DFT results

Pb3Zn3S2Te4 (P4mm), on the lattice of Pb3Cd3S2Te4; DFT (r2SCAN); avg. NN distance rNN: 2.727 Å; average first-shell bond length around the Zn site: 3.044 Å
hexagonal GeSb4Te7, shear strain of +3% between the [0001] and [1-100] directions; r2SCAN+rVV10; avg. NN distance rNN: 2.996 Å; distance from tellurium to the closest atom in its first coordination shell: 2.965 Å; distance from tellurium to the furthest atom in its first coordination sphere: 3.181 Å
RuZr5N5 (C2/m, No. 12), uniaxial strain ∥ [100]: +3%, transverse dimensions constant; DFT (r2SCAN); avg. NN distance rNN: 2.229 Å; distance from ruthenium to the closest atom in its first coordination shell: 2.273 Å; distance from ruthenium to the furthest atom in its first coordination sphere: 2.352 Å
PdTe (Fm-3m, No. 225), biaxially strained by +1.5% in the (001) plane, cell otherwise fixed; DFT (r2SCAN); avg. NN distance rNN: 2.785 Å; distance from palladium to the closest atom in its first coordination shell: 2.785 Å; distance from palladium to the furthest atom in its first coordination sphere: 2.827 Å
Mo2W2S7Te (P3m1, No. 156), uniaxial strain ∥ [11-20]: +1.6%, transverse dimensions constant; HSE06+D3; avg. NN distance rNN: 2.414 Å; distance from molybdenum to the closest atom in its first coordination shell: 2.374 Å; distance from molybdenum to the furthest atom in its first coordination sphere: 2.675 Å
La3Fe2N6 (I4/mmm, No. 139), fixed La3V2N6 cell; DFT (r2SCAN); avg. NN distance rNN: 2.081 Å; mean distance between the iron site and the 5 closest atoms: 1.944 Å
YCuZnIn2 (I4mm, No. 107), fixed YCuZnAl2 cell; DFT (r2SCAN); avg. NN distance rNN: 2.498 Å; mean distance between the indium site and the 8 closest atoms: 2.719 Å
Cr2TiVN4 (Cm, No. 8), fixed Cr2TiNbN4 cell; DFT (PBEsol); avg. NN distance rNN: 2.049 Å; mean distance between the vanadium site and the 6 closest atoms: 2.098 Å